We ran DFT (r2SCAN) on orthorhombic ScNiSi₃ (Cmmm, No. 65) and found that its main component Vzz of the EFG tensor at Sc is 0.93 ×10²¹ V/m², its EFG asymmetry parameter η at the Sc site is 0.29, its magnitude of the Sc quadrupole coupling constant is 4.92 MHz, its highest Sc NQR frequency is 1.05 MHz, its main component Vzz of the EFG tensor at Ni is -1.79 ×10²¹ V/m² and its EFG asymmetry parameter η at the Ni site is 0.09. When triclinic Bi₆O₅F₈ (P1, No. 1) is calculated with DFT (r2SCAN), the atomic volume is 14.9 Å^3/atom.